DFT results

When SrSeS [Cc] is calculated with DFT (LDA), the average distance from the Sr site to its 8 nearest neighbors is 3.050 Å.